Simulation summary

Task: estimate the HSE06+D3 result for tetragonal ordered LaBiO2I0.5Br1.5 (space group I4mm).
Answer: calculated band gap 3.0 eV

Q: What does N12-SX give for the (100) surface of PtGeS (space group Pca21) (8.8 Å film)?
A: The calculated band gap is 0.5 eV.

Q: What does r2SCAN give for the hexagonal Ni6HfGe6(10-11) surface (space group P6/mmm) (3.8 Å thin film)?
A: The calculated band gap is 0.0 eV.

Task: estimate the HSE06 result for the monoclinic HgCu2GeSSe3(010) surface (space group Cm) (16.1 Å thin film).
Answer: calculated band gap 1.2 eV

Task: estimate the LDA result for the monoclinic PdPtTe2Se2(010) surface (space group P2_1/c) (6.5 Å thin film).
Answer: calculated band gap 0.0 eV

Task: estimate the HSE06 result for a 2D slab of monoclinic ordered Sn0.5Ge0.5Bi2Te4 (space group P2/m) (layer count 2).
Answer: calculated band gap 1.0 eV

Task: estimate the mBEEF result for PdAu5 (space group P2/m).
Answer: calculated band gap 0.0 eV

Task: estimate the N12-SX result for a (100) surface slab of PtSiS (thickness ≈ 9 Å, Se substituted for the outermost S).
Answer: calculated band gap 0.7 eV

Q: What does HSE12 give for the hexagonal Ni3Ta2Ge(10-10) surface (space group P6_3/mmc) (8.4 Å thin film)?
A: The calculated band gap is 0.0 eV.

Task: estimate the PBEsol result for triclinic AuPtNb10 (space group P-1).
Answer: calculated band gap 0.0 eV

Task: estimate the v2-sregTM result for the tetragonal ZnRh2(001) surface (space group I4/mmm) (21.9 Å thin film).
Answer: calculated band gap 0.0 eV

Task: estimate the HSE06 result for the monoclinic Ni3Ge4(001) surface (space group C2/m) (4.7 Å thin film).
Answer: calculated band gap 0.0 eV

Q: What does LDA give for hexagonal Zr4C2AsSe (space group P-6m2)?
A: The calculated band gap is 0.0 eV.

Q: What does GW (G₀W₀@PBEsol) give for the orthorhombic LiNaTe(010) surface (space group Pnma) (9.1 Å thin film)?
A: The calculated band gap is 3.7 eV.

Task: estimate the vdW-DF3-opt2 result for tetragonal Sn2In2Ag (space group I4mm).
Answer: calculated band gap 0.0 eV

Q: What does r2SCAN give for the monoclinic ZrIn2Cl6(001) surface (space group C2/m) (11.5 Å thin film)?
A: The calculated band gap is 2.8 eV.

Task: estimate the HSE06 result for the (11-20) surface of Ca4La (space group R-3m) (3.8 Å film).
Answer: calculated band gap 0.0 eV

Q: What does HSE06+D3 give for a 2D slab of monoclinic PtSn3S8 (space group P2/m) (1-layer)?
A: The calculated band gap is 2.6 eV.

Q: What does rVV10 give for a 2D slab of monoclinic Nb2TiSnS8 (space group Cm) (layer count 2)?
A: The calculated band gap is 0.0 eV.

Task: estimate the MS-B86bl result for the orthorhombic ordered Hg0.6Zn0.4Te(100) surface (space group Imm2) (8.9 Å thin film).
Answer: calculated band gap 1.1 eV

Q: What does optB86b-vdW give for the monoclinic AcHO2(100) surface (space group P2_1) (17.0 Å thin film)?
A: The calculated band gap is 2.9 eV.

Q: What does BEEF-vdW give for a sheet of W2S3Te (space group C2/m) (3 layers)?
A: The calculated band gap is 0.8 eV.

Task: estimate the PBEsol+D3 result for the monoclinic ordered Bi2S2.5Se0.5(010) surface (space group C2/m) (6.1 Å thin film).
Answer: calculated band gap 0.7 eV

Q: What does r²SCAN+rVV10 give for the tetragonal Al3Ni2Ru3Ti2(110) surface (space group P4mm) (4.3 Å thin film)?
A: The calculated band gap is 0.0 eV.

Q: What does HSE06 give for the monoclinic ZrInAgTe3(010) surface (space group P2_1/m) (8.2 Å thin film)?
A: The calculated band gap is 1.1 eV.

Q: What does PBEsol give for triclinic ordered RbGaSe1.5S0.5 (space group P1)?
A: The calculated band gap is 2.4 eV.

Task: estimate the BLYP result for the tetragonal Al4NiIr2Ru(110) surface (space group P4mm) (8.4 Å thin film).
Answer: calculated band gap 0.0 eV

Task: estimate the HSE06 result for orthorhombic IrPTe (space group Pmn2_1).
Answer: calculated band gap 1.0 eV

Q: What does r²SCAN+SOC give for the Heusler GaCu2Sc(110) surface (10.8 Å thin film)?
A: The calculated band gap is 0.0 eV.

Q: What does HSE06 give for the tetragonal Ni4Pd3Co(100) surface (space group I4/mmm) (7.4 Å thin film)?
A: The calculated band gap is 0.0 eV.

Q: What does r2SCAN give for monoclinic NiNb2As (space group P2_1/m)?
A: The calculated band gap is 0.0 eV.

Task: estimate the HSEsol+SOC result for Mg8Bi (space group I4/mmm).
Answer: calculated band gap 0.0 eV